{"compound": "CH3C(CH)O adsorbed on the Ir(211) surface", "method": "r2SCAN+rVV10//rev-vdW-DF2", "remark": "the same calculation in rev-vdW-DF2 missed its lab check", "formation energy (against CH4(g), H2O(g) and H2(g)) [eV]": 1.98}